1. cubic AlIr (#221), bound Br–vacancy pair, with the vacancy on the Ir site,, bromine with 8 Al and 5 Ir in its coordination shell: RPBE on rescaled r2SCAN geometries (remark: not checked against measurements; the real crystal is probably full of vacancies, unlike this ideal one; the small cell strains the interstitial, raising its energy) vacancy trapping energy of interstitial bromine neglecting zero-point energy (positive when trapping is favorable) 4.92 eV, zero-point-corrected vacancy binding energy E_bind of interstitial Br (ZPE from r2SCAN, positive when binding is favorable) 4.95 eV